Computed values

At the r²SCAN ΔSCF on r²SCAN+rVV10 geometries level, a C atom (in a molecule with no bond to the surface; bonded to 3 H and C; one of 3 alike) of intact adsorbed NEt3 on amorphous SiO2 with 4.1 OH groups/nm² (θ = 0.69 nm⁻²) (remark: not checked against measurements; one small patch, and a learned potential made the glass; the surface is metastable, as it has a lower form; at best metastable, as a reacted form is lower) shows a core-level C 1s binding-energy shift (relative to C bonded to 3 H and C in gaseous NEt3) of 0.00 eV, an initial-state part of the C 1s shift (relative to C bonded to 3 H and C in gaseous NEt3) of 0.61 eV and a final-state (screening) part of the C 1s shift (relative to C bonded to 3 H and C in gaseous NEt3) of -0.61 eV.
At the PBEsol ΔSCF on r²SCAN+rVV10 geometries level, a C atom (bonded to H and 2 C; C-C 1.38 to 1.43 Å; one of 4 alike) of intact adsorbed MgCp2 on amorphous Al2O3 with 7.2 OH groups/nm² (θ = 0.90 nm⁻²) (remark: not checked against measurements; one small patch, and a learned potential made the glass; the surface is metastable, as it has a lower form; partly dissociated, with a bond stretched by over 18%; a bond of the surface opens) shows a core-level C 1s binding-energy shift (relative to C bonded to H, 2 C and Mg in gaseous MgCp2) of -1.66 eV.
According to r²SCAN ΔSCF on r²SCAN+rVV10 geometries, a C atom (in C2H6Al; bonded to 3 H and Al) of reacted AlMe3 (split into C2H6Al (on O and Ru) and CH3 (on Ru)) on Ru(0001), with a quarter layer of O in hcp hollows (2×2) (coverage 0.99 per nm²) (remark: not checked against measurements; other products may be lower) has a core-level C 1s binding-energy shift (relative to C bonded to 3 H and Al in gaseous AlMe3, after adding the adsorbate-free surface's work function) of -0.79 eV, an initial-state part of the C 1s shift (relative to C bonded to 3 H and Al in gaseous AlMe3, after adding the adsorbate-free surface's work function) of 0.98 eV and a final-state (screening) part of the C 1s shift (relative to C bonded to 3 H and Al in gaseous AlMe3, after adding the adsorbate-free surface's work function) of -1.77 eV.
At the HSE06 ΔSCF on r²SCAN+rVV10 geometries level, a C atom (in C12H33HfN4; bonded to 3 H and C; C-C 1.51 Å) of reacted Hf(NEtMe)4 (turned into C12H33HfN4 (with H from the slab, on O)) on Si(100)(2×1) with 0.5 ML OH and 0.5 ML H paired on each dimer, with OH confined to one side of the row (θ = 0.42 nm⁻²) (remark: not checked against measurements; other products may be lower) shows a core-level C 1s binding-energy shift (relative to C bonded to 3 H and C in gaseous Hf(NEtMe)4) of -0.35 eV.
According to PBEsol ΔSCF on r²SCAN+rVV10 geometries, a C atom (bonded to 3 H and Al, and to Mo of the surface; one of 3 alike) of intact adsorbed AlMe3 on bare Mo(110) (coverage 0.89 per nm²) (remark: not checked against measurements; at best metastable, as a reacted form is lower) has a core-level C 1s binding-energy shift (relative to C bonded to 3 H and Al in gaseous AlMe3, after adding the adsorbate-free surface's work function) of -1.27 eV.
At the HSE06 ΔSCF on r²SCAN+rVV10 geometries level, a C atom (in C3H8HfN; bonded to 3 H and C) of the adsorbed product of the step O-H* + (O)2Hf(NEtMe)2* → (O)3Hf(NEtMe)* + HNEtMe (earlier: Hf(NEtMe)4 binds at O-H and loses NEtMe as HNEtMe, then the grafted group loses NEtMe as HNEtMe to another O-H) on hydroxylated monoclinic HfO2(-111), with 2.3 terminal OH and 2.3 bridging OH per nm² (coverage 0.76 per nm²) (remark: not checked against measurements; the product may have lower forms) shows a core-level C 1s binding-energy shift (relative to C bonded to 3 H and C in gaseous Hf(NEtMe)4) of 0.05 eV.
At the r²SCAN ΔSCF on r²SCAN+rVV10 geometries level, a C atom (in C9H15Pt; bonded to H, 2 C and Pt; one of 2 alike) of the adsorbed product of the step Pt(MeCp)Me3 → C9H15Pt* + H* (Pt(MeCp)Me3 dissociates at a C-H bond of the ring's methyl) on adsorbate-free Ir (111) facet (θ = 0.98 nm⁻²) (remark: not checked against measurements; the product may have lower forms) shows a core-level C 1s binding-energy shift (relative to C bonded to H, 2 C and Pt in gaseous Pt(MeCp)Me3, 1.43, 1.43 and 2.33 Å from its heavy neighbours, after adding the adsorbate-free surface's work function) of 0.31 eV, an initial-state part of the C 1s shift (relative to C bonded to H, 2 C and Pt in gaseous Pt(MeCp)Me3, 1.43, 1.43 and 2.33 Å from its heavy neighbours, after adding the adsorbate-free surface's work function) of 2.58 eV and a final-state (screening) part of the C 1s shift (relative to C bonded to H, 2 C and Pt in gaseous Pt(MeCp)Me3, 1.43, 1.43 and 2.33 Å from its heavy neighbours, after adding the adsorbate-free surface's work function) of -2.27 eV.
According to HSE06 ΔSCF on r²SCAN+rVV10 geometries, a C atom (in C2H6In; bonded to 3 H and In; one of 2 alike) of reacted InMe3 (split into C2H6In (on As) and CH3 (on Ga)) on bare GaAs(110) surface (θ = 0.74 nm⁻²) (remark: not checked against measurements; other products may be lower) has a core-level C 1s binding-energy shift (relative to C bonded to 3 H and In in gaseous InMe3) of -0.79 eV.